First-principles data

## amorphous InGaZnO4, O atom (bonded to 3 In and 1 Ga; 3.69 Å from the defect) at interstitial H (charge +1; as a hydroxyl; nearest metals Zn at 2.4 Å, Zn at 2.5 Å, Zn at 2.6 Å, In at 2.7 Å and Zn at 2.9 Å)
HSE06 on r2SCAN geometries results
remark: such values missed their lab check; a learned potential made the glass; includes a lasting rearrangement of the glass
NQCC C_Q for ¹⁷O: -3.08 MHz